| Crystal | Method | net magnetization [μB per atom] |
|---|---|---|
| A15 Nb3Pb | vdW-DF3-opt2 | 0.00 |